DFT results

Within DFT-LDA, HgAsNI2 in #38 is found to have a hole effective mass m_h* harmonically averaged over directions of 0.669 m₀.